BPSG oxide with atomic ratios B/Si = 3/14 and P/Si = 2/14 (simulation cell Si28B6P4O75), reaction Si-O + HCl → Si-Cl + H-O of one molecule with one Si-O bond, for one 1.62 Å Si–O bond chosen for its low-energy transition state, attacked Si coordinated by 4 O, leaving O by 2 Si, Si–O–Si angle 137° by PBE0-D3(BJ) on r²SCAN+rVV10 geometries (remark: the glass is a bond-switching model; a higher saddle may lie on the way) -> theoretical HOMO–LUMO gap of the transition-state cell at Γ 7.73 eV
wurtzite gallium nitride [P6_3mc], (Ca_{Ga} + V_{N}) complex, most stable geometry for each charge state by DFT-HSE06 (remark: not checked against measurements) -> relaxation volume (charge state +1, electron reservoir at the VBM) 11.3 Å³, ΔV_rel (q = +1, EF = EC) 17.4 Å³, biaxial strain coefficient of the formation energy ((001) plane, tensile strain positive) in charge state +1, Fermi energy at the valence-band maximum -266 meV/%, minimum ∂E_form/∂ε over orientations, uniaxial tension along [100] with lateral relaxation, charge state +1, Fermi level at Ev -96 meV/%, maximum strain derivative of the defect formation energy over orientations, uniaxial tension along [100], charge state +1, Fermi level at the VBM -80 meV/%
SiHN(CH3)2* dissociation into N(CH3)2* + SiH* on ScSi(010) with a mixed Sc/Si termination (c < a < b) by harmonic transition-state theory on optB88-vdW//rev-vdW-DF2 (remark: the same calculation in rev-vdW-DF2 missed its lab check on barriers) -> log₁₀ of the forward rate constant kf (s⁻¹) at 200 °C 10.5, log₁₀ of the forward rate constant kf (s⁻¹) at 300 °C 11.0, log₁₀ of the forward rate constant kf (s⁻¹) at 400 °C 11.4, log10 of the reverse rate constant in s⁻¹ at 300 °C, per site at unit coverages 5.8
reaction Co(iPr-amd)2* → Co(CH3CH(CH2)NC(CH3)NCH(CH3)CH3)(iPr-amd)* + H* on Co/Si-terminated CoSi(100) precovered with 10.2 H per nm², 1.56 nm² cell, iPr-amd: N,N'-diisopropylacetamidinate by optB88-vdW//rev-vdW-DF2 (remark: the same calculation in rev-vdW-DF2 missed its lab check on clean surfaces' barriers; the clean surface was searched harder than the layer) -> ΔEa,app (covered − clean), with gas-phase reference states 2.35 eV
clean W(110) surface, band of the rock of CH3 bonded to N (the highest in wavenumber of 3 such; one mode per cell) at the reacting site after the step SiMe3(NMe2) → SiMe3* + NMe2*, in-plane cell area of 1.1 nm² by rev-vdW-DF2 (remark: not checked against measurements; the product may have lower forms) -> infrared band strength per cell for out-of-plane polarisation 3.6 km/mol
hydroxylated (0001) surface of wurtzite ZnO with 5.6 bridging OH groups per nm², Al atom (in C4H10AlO; bonded to O and C, and to 2 O of the surface) of the adsorbed product of the step O-H* + AlMe2(OiPr) → O-AlMe(OiPr)* + CH4, surface coverage 0.92 nm⁻² by PBEsol ΔSCF on r²SCAN+rVV10 geometries (remark: not checked against measurements; the slab has an unscreened polarization field; the product may have lower forms) -> ΔEb(Al 2p3/2) relative to the Al site with bonds to O and 2 C in an isolated Me2Al(OiPr) molecule -3.30 eV
F_i in low-density a-InGaZnO4 (ρ = 4.75 g/cm³), site mean by HISS (remark: a learned potential made the glass; not checked against measurements; a lower hop is often missed; one hop doesn't show how mobile it is) -> lowest single-hop migration barrier of F, charge -1 0.88 eV
a-InGaO (In:Ga = 1:5), In atom (bonded to 5 O and 1 H; to 5 O without the defect; 2.17 Å from the defect) at an O vacancy with one H 3.0 Å away (charge -1; as H on metal; the missing O was bonded to 3 Ga; the metals nearest to the vacant site are Ga at 1.4 Å, Ga at 1.7 Å, Ga at 2.2 Å, Ga at 3.5 Å and Ga at 3.5 Å) by DFT-r2SCAN (remark: not checked against measurements; a learned potential made the glass; metals trap two of the electrons, and in HSE06 such forms are almost never as stable as charge +1; includes a lasting rearrangement of the glass; without the cell's charged background, about 0.2 eV higher per unit of positive charge; with the core hole its sign may differ) -> In 1s binding energy shift in the initial-state approximation, relative to the In mean in the pristine film 0.34 eV, ΔEB(In 1s, initial state) with respect to the same site in the defect-free cell -0.07 eV
amorphous MgAl2O4, reaction Mg-O + HF → Mg-F + H-O of one molecule with one Mg-O bond, at one 2.32 Å bond picked as typical, with the attacked Mg bonded to 6 O, and the leaving O to 2 Al and 2 Mg at angles of 84°, 91° and 134° to the bond by r²SCAN+rVV10 (remark: a learned potential made the glass; other bonds change too; the molecule falls apart with no barrier) -> ZPVE contribution to the reaction energy ΔEr (w.r.t. the gas-phase reactant and guest-free glass) 0.12 eV
HfO2 [Pca21], C on O's site next to F on O's site, charge +2, spin 1/2, on the O site with 3 Hf at a mean 2.10 Å and the O site with 3 Hf at a mean 2.10 Å, about C1 symmetry, nucleus: Hf with 6 O at 2.09 to 2.30 Å and 1 C at 2.23 Å, 2.23 Å from the atom with the most spin by r²SCAN on HSE06 geometries (remark: the electron may be partly the host's own) -> site spin magnetisation (Voronoi-cell integration) 0.042 electrons
bare Co(0001) surface, ordered monolayer of the carboxylic acid C8H8O2 (R-COOH → RCOO* + ½ H2, R = benzyl), coverage 3.81 molecules nm⁻², 2 per surface cell by r²SCAN+rVV10 on rev-vdW-DF2 geometries (remark: not checked against measurements; uncertain by about 0.2 μB) -> adsorbate-induced shift in the spin moment of the FM slab 0.4 μB per molecule
fluorite cerium dioxide, Pb substituting for Ce, best-case growth conditions for incorporation, μ_Pb = -1.39 eV and μ_Ce = -8.97 eV with the elemental standard states as zero by r²SCAN with HSE06 band edges (remark: not checked against measurements) -> formation energy at the VBM for charge state +3 -0.93 eV, formation energy at the VBM for charge state +2 -0.31 eV, formation energy at the VBM for charge state +1 1.11 eV, formation energy at the VBM for charge state 0 1.67 eV, formation energy at the VBM for charge state -1 3.88 eV, formation energy at the VBM for charge state -2 5.85 eV
4H-SiC [P63mc], C on Si's site next to O on C's site, 4H polytype, charge +1, spin 1/2, on the hexagonal site of C and the quasi-cubic site of Si, about Cs symmetry, nucleus: Si with 4 C at 1.87 to 1.91 Å, 2.67 Å from the atom with the most spin, mean of 2 alike by PBEsol on HSE06 geometries -> site spin magnetisation (Voronoi-cell integration) 0.039 electrons
Al3O3N with an amorphous structure, reaction Al-N + H2 → Al-H + H-N of one molecule with one Al-N bond, local environment of one typical 1.85 Å bond: 2 O and 2 N around the attacked Al, 4 Al around the leaving N, whose remaining bonds make 85°, 107° and 125° with that bond by transition-state theory on r²SCAN+rVV10 (remark: not checked against measurements; a learned potential made the glass; other bonds change too; may be several orders of magnitude too high; the search is unsure in glasses with a metal; includes the molecule's move from another atom, where it may react more easily; the attacked bond doesn't fully break; no tunnelling or back reaction) -> log₁₀ k (k in s⁻¹, from the reactant complex, 25 °C) -4.5
a shorted capacitor of polar (Pca21) Hf0.5Zr0.5O2 (001) between RuAl(110) electrodes, 8 cation planes thick, ordered alloy, CsCl-type RuAl strained to fit the film, abrupt single-domain model, polarization counted from cubic fluorite, with 1/2 H added for each outermost cation at its top interface by PBEsol with a finer k-mesh on r²SCAN+rVV10 geometries (remark: not checked against measurements) -> energy difference between the two polarisation directions (upward minus downward) 0.03 J m-2
O interstitial defect in the vicinity of the orthorhombic Hf0.5Zr0.5O2(100)/a-Al2O3 interface, 4.7 Å into the orthorhombic Hf0.5Zr0.5O2 from interface 2, bonded to 1 Hf + 2 Zr at charge 0, bonded to 2 Hf + 2 Zr at charge -2 by DFT-HSE06 (remark: one site in one model; a metastable level; the defect moves or rebonds away from this site; its depth differs with its charge; this method missed its lab check) -> trap level Et(0/-1) referenced to EV of orthorhombic Hf0.5Zr0.5O2 2.84 eV, E_CBM(orthorhombic Hf0.5Zr0.5O2) − ε(0/-1) 2.73 eV, E(0/-1) − EV, with EV of amorphous Al2O3 2.63 eV, EC − Et (0/-1, a-Al2O3) 2.81 eV, trap level Et(-1/-2) referenced to EV of orthorhombic Hf0.5Zr0.5O2 1.78 eV, E_CBM(orthorhombic Hf0.5Zr0.5O2) − ε(-1/-2) 3.78 eV